DFT results

Crystal  System  Functional  Al–F separation for the bond that undergoes scission in the reaction [angstrom]  Mayer bond order for the aluminum–fluorine bond that undergoes cleavage in the reaction  Length of the silicon–silicon bond that breaks during the reaction [angstrom]  Mayer BO for the Si-Si bond that undergoes cleavage  r(Al–Si) for the bond made in the reaction [angstrom]  Al-Si Mayer bond order (bond formed by the reaction)
pre-reaction complex of the gas-phase silylation AlF₃ + Si₂Cl₆ → Al(SiCl₃)F₂ + SiCl₃F  spin singlet  ωB97X-D3(BJ)  1.67  0.96  2.33  0.89  3.44  0.00